Simulation summary

terbium ruthenate pyrochlore | r2SCAN | rms vibrational amplitude of terbium along a single axis at T = 0 K 0.033 Å | rms vibrational amplitude of ruthenium along a single axis at T = 0 K 0.029 Å | rms vibrational amplitude of oxygen along a single axis at T = 0 K 0.053 Å